1. In1 O3 Sn1 [P-31m, trigonal], (0001) biaxial strain, ε = -0.8%: mTASK calculated band gap 2.17 eV
2. monoclinic BaBiO3 [C2/m, monoclinic], external pressure of 3 GPa: HISS calculated band gap 1.50 eV
3. Mn1 Pd2 [Fmmm, orthorhombic]: WC calculated band gap 0.00 eV
4. ordered In0.75Al0.25P0.5Sb0.5 [Amm2, orthorhombic], under uniaxial strain of +2% in the [100] direction: PBE0 calculated band gap 1.19 eV